{"formula": "thortveitite-type In₂Si₂O₇", "xc": "r2SCAN+rVV10", "formation energy from the elements [eV per atom]": -2.6}
{"formula": "Hf2GeP", "sg": "P63/mmc", "case": "(10-10) surface", "xc": "DFT-r2SCAN", "surface formation energy [J/m2]": 1.3}